Simulation summary

1. GaB<sub>5</sub>N<sub>5</sub>P (space group P3m1), neutral B vacancy (site 2 of 5), supercell of 48 atoms: GFN1-xTB (tight binding) (remark: doubtful: it relaxed to a cell whose proportions differ from the given one's by over 8%) density of states within about 0.4 eV of the Fermi level 0.245 states/eV per atom
2. WMo2C3 (space group P-6m2), neutral N interstitial, 24-atom cell: LDA density of states within about 0.4 eV of the Fermi level 0.189 states/eV per atom
3. Ti2TaNbAl12 (space group Pmmm), neutral Al vacancy (site 1 of 6), 32-atom cell: LDA density of states within about 0.4 eV of the Fermi level 0.456 states/eV per atom
4. Nb<sub>2</sub>Ta<sub>3</sub>TiC<sub>3</sub> (space group Cm): LDA density of states within about 0.4 eV of the Fermi level 0.503 states/eV per atom
5. NbTaS<sub>2</sub>Se<sub>2</sub> (space group P-6m2): PBE+D3(BJ) (remark: doubtful) density of states within about 0.4 eV of the Fermi level 0.668 states/eV per atom
6. MoNbSSe<sub>3</sub> (space group P3m1), neutral Se-on-S antisite, supercell of 24 atoms: LDA (remark: doubtful) density of states within about 0.4 eV of the Fermi level 0.383 states/eV per atom
7. Si<sub>4</sub>Ge<sub>3</sub>C (space group P-43m), Al replacing Si, 25% Al-doped: GFN1-xTB (tight binding) density of states within about 0.4 eV of the Fermi level 0.388 states/eV per atom
8. Pt<sub>2</sub>GeSi (space group P4mm), neutral Ge-on-Pt antisite (next to 4 Ge and 2 Si), supercell of 32 atoms: r2SCAN density of states within about 0.4 eV of the Fermi level 0.288 states/eV per atom
9. SnGe<sub>3</sub> (space group R3m), Sb replacing Ge (next to 4 Ge), +0.5% equibiaxial strain in (0001) ∥ cubic {111}, replacing 1 in every 21: LDA density of states within about 0.4 eV of the Fermi level 0.147 states/eV per atom
10. NbTi<sub>2</sub>N<sub>3</sub> (space group I4/mmm), W replacing Nb, substitution level 1/5: PBE+rVV10L density of states within about 0.4 eV of the Fermi level 0.433 states/eV per atom
11. MoHfC (space group Pnma), neutral Hf self-interstitial, supercell of 24 atoms: AM05 density of states within about 0.4 eV of the Fermi level 0.478 states/eV per atom
12. Mo<sub>5</sub>Ta (space group Cmmm): PBE density of states within about 0.4 eV of the Fermi level 0.549 states/eV per atom